| crystal | space group | case | theory | γ$_{surf}$ [J/m2] |
|---|---|---|---|---|
| BiSc$_{3}$S$_{6}$ | No. 206 | (1 1 1) facet | DFT (r2SCAN) | 0.4 |